Computed values

| Crystal | Symmetry | System | Theory | Remark | Result |
|---|---|---|---|---|---|
| TaNi3 | Pm-3m | - | rev-vdW-DF2 | - | lowest ω_opt(Γ) (< 0 if imaginary) 137.2 cm⁻¹ |
| MgPbSeS | P1 | - | HSE06 | - | lowest ω_opt(Γ) (< 0 if imaginary) 20.10 cm⁻¹ |
| Ga4SiO8 | C2/m | - | r2SCAN | - | lowest ω_opt(Γ) (< 0 if imaginary) 108.2 cm⁻¹; mean clamped-ion dielectric constant 3.469; orientationally averaged refractive index in the long-wavelength limit 1.863 |
| In2BAlAs4 | R3m | - | r2SCAN | - | lowest ω_opt(Γ) (< 0 if imaginary) 39.82 cm⁻¹ |
| CsRbH4P2 | Pm | - | PBEsol | - | lowest ω_opt(Γ) (< 0 if imaginary) 30.62 cm⁻¹; mean clamped-ion dielectric constant 3.337; orientationally averaged refractive index in the long-wavelength limit 1.827 |
| SnSi4Ge2C | Cm | -4.5% biaxial strain in the (001) plane | r2SCAN | doubtful | lowest ω_opt(Γ) (< 0 if imaginary) 59.60 cm⁻¹ |
| PdAl2 | I4/mmm | - | PET-OMAD-S (machine-learned potential) | - | lowest ω_opt(Γ) (< 0 if imaginary) 172.3 cm⁻¹ |
| IF3 | Cmc21 | - | r²SCAN+D3(BJ) | doubtful | lowest ω_opt(Γ) (< 0 if imaginary) 47.53 cm⁻¹ |
| ZnMoN2 | P63mc | +3% (10-10) biaxial strain, out-of-plane dimension fixed | r2SCAN | - | lowest ω_opt(Γ) (< 0 if imaginary) 55.31 cm⁻¹ |
| NbCoRuSi2 | I-4m2 | lattice parameters set to NbCoNiSi2 values | HSE06 | doubtful: the cells may be in different spin or electronic states, so their differences needn't come from the stated change | lowest ω_opt(Γ) (< 0 if imaginary) 127.8 cm⁻¹ |
| ZrMn2As2 | I4/mmm | - | MACE-MPA-0 (machine-learned potential) | doubtful: it relaxed to a cell whose proportions differ from the given one's by over 8% | lowest ω_opt(Γ) (< 0 if imaginary) 91.07 cm⁻¹ |
| MgHfPtZn | F-43m | under biaxial strain of -1.5% in the (001) plane | MACE-MPA-0 (machine-learned potential) | - | lowest ω_opt(Γ) (< 0 if imaginary) 91.86 cm⁻¹ |
| Ti2Rh | I4/mmm | uniaxial strain ε = -2% along [001] | PBEsol | - | lowest ω_opt(Γ) (< 0 if imaginary) 178.8 cm⁻¹ |
| GaAlNAs | P3m1 | - | SevenNet-l3i5 (machine-learned potential) | - | lowest ω_opt(Γ) (< 0 if imaginary) 38.70 cm⁻¹ |
| RbK3Se2 | P-4m2 | - | r2SCAN | - | lowest ω_opt(Γ) (< 0 if imaginary) 64.71 cm⁻¹; average lattice thermal conductivity at 300 K 1.656 W/m·K; phonon thermal conductivity perpendicular to the c-axis at 300 K 1.761 W/m·K; κL along the c axis at 300 K 1.446 W/m·K; mean κ_lat of the monoisotopic crystal at T = 300 K 1.665 W/m·K |
| MgCd2Te3 | Cmc21 | - | MACE-MPA-0 (machine-learned potential) | - | lowest ω_opt(Γ) (< 0 if imaginary) 30.36 cm⁻¹ |
| Ba5Sb2OTe | P4/mmm | - | r2SCAN | - | lowest ω_opt(Γ) (< 0 if imaginary) -32.15 cm⁻¹ |
| HfSiC2 | P63mc | at p = 2.5 GPa | r2SCAN | - | lowest ω_opt(Γ) (< 0 if imaginary) 49.21 cm⁻¹ |
| Ta2NbRu | P4/mmm | under biaxial strain of -1.5% in the (100) plane | r2SCAN | - | lowest ω_opt(Γ) (< 0 if imaginary) 124.7 cm⁻¹ |
| Ga3AlPN3 | Pm | -1.6% uniaxial strain along [100] | SevenNet-0 (machine-learned potential) | - | lowest ω_opt(Γ) (< 0 if imaginary) 90.30 cm⁻¹ |
| Fr2AgAsCl6 | Fm-3m | under biaxial strain of -1.2% in the (001) plane | r2SCAN | - | lowest ω_opt(Γ) (< 0 if imaginary) 41.31 cm⁻¹; mean clamped-ion dielectric constant 4.571; orientationally averaged refractive index in the long-wavelength limit 2.138; refractive index difference ne − no -0.047 |
| Mg3Sc2Os | P4/mmm | - | PBEsol | - | lowest ω_opt(Γ) (< 0 if imaginary) 91.02 cm⁻¹ |
| Ba4AgAs | P2/m | - | r²SCAN+D3(BJ) | - | lowest ω_opt(Γ) (< 0 if imaginary) 31.17 cm⁻¹ |
| CdCN2 | I-42d | under biaxial strain of +1.5% in the (100) plane | r2SCAN | - | lowest ω_opt(Γ) (< 0 if imaginary) 26.84 cm⁻¹ |